Simulation summary

Q: What does DFT-PBEsol give for WTa(100) surface (space group Cmmm) (6.4-Å-thick slab)?
A: The γ_surf is 3.90 J m⁻².

Q: What does DFT-r2SCAN give for the (10-10) surface of wurtzite AlP (space group P63mc) (6.7 Å film)?
A: The γ_surf is 0.90 J m⁻².